Computed values

Calculations on a surface Ti atom (bonded to 5 O, and to N of the adsorbate; 0.7 Å below the adsorbate-free surface's top heavy atom; one of 2 alike) beside intact adsorbed SiMe2(NMe2)2 on bare anatase TiO2(101) (coverage 0.86 per nm²) with r²SCAN+rVV10 yield a shortest bond length Ti-O of 1.84 Å, a longest bond length Ti-O of 2.06 Å and a bond length Ti-N (to the adsorbate) of 2.42 Å.